DFT results

1. Na2Ga2Se3 in C2/m, Br substituting for Se (site 1 of 2), 1 in 12: PBE+D3 (remark: doubtful: it includes the strain energy of another functional's geometry) substitutional energy 0.73 eV
2. Hf2ZrSe6 in P-31m, sheet, 2 layers: PBE+D3(BJ) mean nearest-neighbour distance 2.674 Å, geometric thickness (center to center of the outermost atoms) 9.273 Å, average interlayer spacing 6.090 Å
3. diamond-cubic germanium, substitutional As dopant (As_Ge), 12.5% As: WC+SOC electronic density of states near the Fermi level (within about 0.4 eV) 0.315 states/eV per atom
4. Ga3AlN2P2 in Cm, (010) surface, 5.3 Å film: r²SCAN γ_surf 1.07 J m⁻²